Q: What does r2SCAN meta-GGA give for Ni₂Ca₃As₄ (space group C2/m)?
A: The real part of the relative permittivity at 633 nm is 2.2 and the imaginary part of the dielectric function at 633 nm is 20.

Task: estimate the r2SCAN meta-GGA result for GaZr₄C₂P (space group P6̄m2).
Answer: real part of the relative permittivity at 633 nm 7.2 and imaginary part of the dielectric function at 633 nm 14

Q: What does r2SCAN meta-GGA give for BaMg2Au3 (space group Cmcm)?
A: The real part of the relative permittivity at 633 nm is -9.5 and the imaginary part of the dielectric function at 633 nm is 14.

Task: estimate the r2SCAN meta-GGA result for IrRhY₂Si₄ (space group Amm2).
Answer: real part of the relative permittivity at 633 nm -1.9 and imaginary part of the dielectric function at 633 nm 14

Q: What does r2SCAN meta-GGA give for Zn₂Sc₃Si₃ (space group Cmcm)?
A: The real part of the relative permittivity at 633 nm is 6.7 and the imaginary part of the dielectric function at 633 nm is 18.

Q: What does r2SCAN meta-GGA give for Pt₆Ca₂As (space group C2/m)?
A: The real part of the relative permittivity at 633 nm is -6.7 and the imaginary part of the dielectric function at 633 nm is 18.

Q: What does r2SCAN meta-GGA give for Mg₂GdEu (space group P4/mmm)?
A: The real part of the relative permittivity at 633 nm is -0.80 and the imaginary part of the dielectric function at 633 nm is 12.

Task: estimate the r2SCAN meta-GGA result for Zn₄PtSc₅ (space group P4/mmm).
Answer: real part of the relative permittivity at 633 nm -0.62 and imaginary part of the dielectric function at 633 nm 14